* hydroxylated (101) face of α-cristobalite SiO₂ with 4.9 OH nm⁻² present as single silanols, band of the O-H stretch of weakly hydrogen-bonded OH bonded to Si (the lower in wavenumber of 2 such; 2 modes per cell) at the reacting site before the step O-H* + HfCp2Me2 → O-Hf(C5H5)2Me* + CH4, 1.6 nm² surface cell: GGA-PBEsol (remark: not checked against measurements) infrared intensity (per cell, field normal to the surface) 28 km/mol
* 2H-aluminum nitride, Y–Be defect pair (Y_Al–Be_Al), global-minimum configuration found for each charge state: r²SCAN (remark: not checked against measurements) lowest principal value of the elastic dipole (positive if it expands the crystal) (charge -1, Fermi level at the valence band top) 0.5 eV, middle principal value of the elastic dipole (positive if it expands the crystal) (charge -1, Fermi level at the valence band top) 16.9 eV, highest principal value of the elastic dipole (positive if it expands the crystal) (charge -1, Fermi level at the valence band top) 18.8 eV
* amorphous In-Ga oxide (In:Ga = 1:1), In atom (bonded to 6 O; 3.16 Å from the defect) at an O vacancy (charge +2; the missing O was bonded to 2 In and 1 Ga; nearest metals In at 1.9 Å, In at 2.3 Å, Ga at 2.6 Å, Ga at 3.1 Å and In at 3.2 Å): r²SCAN (remark: such values missed their lab check, which had only other elements; a learned potential made the glass) quadrupole coupling C_Q of ¹¹⁵In 232 MHz, field-gradient asymmetry η 0.76
* Ru(0001)-p(2×2)-O (θ = 1/4, hcp sites), surface O atom (bonded to 2 Ru, and to Si of the adsorbate; 0.5 Å above the adsorbate-free surface's top heavy atom) beside intact adsorbed SiF2, 0.99 nm⁻² coverage: PBEsol ΔSCF on r2SCAN+rVV10 geometries (remark: its lab check passed, but had no case like this; a bond of the surface opens) core-level O 1s binding energy (from the Fermi level, calibrated to one measured line) 530.27 eV